Calculated properties

formation of 2 carbon adatoms from surface-bound C2 on the rhodium (111) face
functional: harmonic transition-state theory on optB88-vdW//rev-vdW-DF2
remark: the same calculation in rev-vdW-DF2 missed its lab check on barriers
base-10 logarithm of the forward reaction rate constant in s⁻¹ at 200 °C: 2.2
base-10 logarithm of the forward reaction rate constant in s⁻¹ at 300 °C: 4.1
base-10 logarithm of the forward reaction rate constant in s⁻¹ at 400 °C: 5.4
log10 of the site-normalized backward rate constant in s⁻¹ at unit coverages, 300 °C: -1.7

the reaction Al(iPr-amd)(CH3)2* → Al(CH3)2* + iPr-amd* on Cu(111), iPr-amd: N,N'-diisopropylacetamidinate
functional: harmonic transition-state theory on RPBE//rev-vdW-DF2
remark: the reactant is unbound in this method, so this means little
base-10 logarithm of the forward reaction rate constant in s⁻¹ at 200 °C: -7.1
base-10 logarithm of the forward reaction rate constant in s⁻¹ at 300 °C: -3.9
base-10 logarithm of the forward reaction rate constant in s⁻¹ at 400 °C: -1.6

elementary step CH₂C* + * → CH₂* + C* on Ru(101̄1)
functional: harmonic transition-state theory on RPBE//rev-vdW-DF2
base-10 logarithm of the forward reaction rate constant in s⁻¹ at 200 °C: 1.7
base-10 logarithm of the forward reaction rate constant in s⁻¹ at 300 °C: 3.7
base-10 logarithm of the forward reaction rate constant in s⁻¹ at 400 °C: 5.2
log10 of the site-normalized backward rate constant in s⁻¹ at unit coverages, 300 °C: 0.1

CHOH* → COH* + H* on the Al-terminated θ-CuAl₂(001) surface
functional: harmonic transition-state theory on rev-vdW-DF2
remark: this method missed its lab check on barriers
base-10 logarithm of the forward reaction rate constant in s⁻¹ at 200 °C: -3.5
base-10 logarithm of the forward reaction rate constant in s⁻¹ at 300 °C: -0.4
base-10 logarithm of the forward reaction rate constant in s⁻¹ at 400 °C: 1.7
log10 of the site-normalized backward rate constant in s⁻¹ at unit coverages, 300 °C: 6.5